Computed values

Al4TeSeSO, freestanding sheet
functional: HSE06
calculated band gap: 1.1 eV

2H-WSSe (P63mc), sheet, 3 layers
functional: r²SCAN+rVV10
remark: doubtful
electron affinity: 3.5 eV